First-principles data

Within r2SCAN+rVV10, Al2SnTe [I-42d] is found to have a formation energy of -0.14 eV/atom. Within r²SCAN, WAlO₄ [P1̄, No. 2] is found to have a formation energy of -2.67 eV/atom. InMgLaTe₄ [I4̄, No. 82] was studied in r2SCAN+rVV10, where its formation energy equals -1.02 eV/atom. ZrNi₂S₄ [P6₃/mmc, No. 194] was studied in r2SCAN+rVV10, where its formation energy equals -0.92 eV/atom. GaCoSb₂ [Cmcm, No. 63] was studied in r2SCAN+rVV10, where its formation energy equals 0.21 eV/atom. Within r2SCAN+U, WAl₂O₆ [P4₂/mnm, No. 136] is found to have a formation energy of -2.86 eV/atom. ZrCr₂YO₆ [P2₁, No. 4] was studied in r²SCAN, where its formation energy equals -3.00 eV/atom. MoMgF₈ [P1̄, No. 2] was studied in r2SCAN+rVV10, where its formation energy equals -3.02 eV/atom. Within optB86b-vdW, GaBiO₃ [Pm, No. 6] is found to have a formation energy of -1.66 eV/atom. Within r2SCAN+rVV10, YCrNbO7 [P-1] (no spin) is found to have a formation energy of -2.77 eV/atom. Within r²SCAN, MoSi₃ [Pmma, No. 51] is found to have a formation energy of -0.26 eV/atom. K3MoO5 [I4/m] was studied in r2SCAN+rVV10, where its formation energy equals -2.06 eV/atom.